DFT results

Q: What does PET-OMat-S (machine-learned potential) give for Au2AgIn (P-6m2)?
A: The elastic stiffness constant C44 is 22.25 GPa and the VRH Poisson's ratio is 0.413.

Task: estimate the WC result for Lu1 Mn1 Rh2 (Fm3̄m).
Answer: magnetic moment 1.10 Bohr magnetons per atom